DFT-r2SCAN predicts that Ag₅Sn₂Sr (Immm, No. 71) has a colour CIELAB (L*) of 83, a colour CIELAB (a*) of -2, a colour CIELAB (b*) of 14 and a colour CIELAB (C*) of 14.